Computed values

1. L12 VIr3, uniaxial ε_[001] = +3%, ε⊥ = 0: HSE calculated bandgap energy 0.00 eV
2. Fe3PbSi2 [P-6m2]: HSE calculated bandgap energy 0.00 eV